| Crystal | Symmetry | System | Method | Result |
|---|---|---|---|---|
| In3Ba2Si | No. 38 | - | DFT-r2SCAN | volume 34 Å³/atom |
| AlInPSb | No. 6 | - | TM | mean electron mass 0.12 m_e |
| Mg2Si2P3As | C2 | - | QSGW | calculated band gap 2.2 eV |
| AlAg2BS4 | No. 82 | -0.75% equibiaxial strain in (001) | DFT-r2SCAN | energy relative to the unstrained cell 0.505 meV/atom; mean in-plane stress, positive in tension -0.601 GPa |